Simulation summary

* amorphous-phase Hf2Si2O5N2, reaction Hf-O + HCl → Hf-Cl + H-O of one molecule with one Hf-O bond, at one 2.02 Å bond picked for a low transition state, with the attacked Hf bonded to 3 O and 2 N, and the leaving O to 1 Si and 1 Hf at an angle of 104° to the bond: rev-vdW-DF2 on r2SCAN+rVV10 geometries (remark: not checked against measurements; a learned potential made the glass; the search is unsure in glasses with a metal) energy of the molecule beside the bond before it reacts (relative to the free gas and the empty glass) 0.28 eV
* borophosphosilicate glass (Si28B6P4O75, B:P:Si = 3:2:14), reaction P-O + CH3OH → P-OCH3 + H-O of one molecule with one P-O bond, one site chosen for a low-lying TS, bond length 1.58 Å, attacked P neighbors: 4 O, leaving O neighbors: 1 P + 1 Si, P–O–Si angle: 137°: PBE0-D3(BJ) on r2SCAN+rVV10 geometries (remark: not checked against measurements; the glass is a bond-switching model) energy of the molecule beside the bond before it reacts (relative to the free gas and the empty glass) -0.57 eV
* amorphous-phase CaMgSi2O6, reaction Ca-O + NH3 → Ca-NH2 + H-O of one molecule with one Ca-O bond, one 2.31 Å target bond screened for a low TS and a low product, attacked Ca coordinated by 6 O, leaving O coordinated by 1 Si and 2 Ca at 108° and 132° to the bond: r2SCAN+rVV10 (remark: not checked against measurements; a learned potential made the glass; other bonds change too; the search is unsure in glasses with a metal) energy of the molecule beside the bond before it reacts (relative to the free gas and the empty glass) -0.49 eV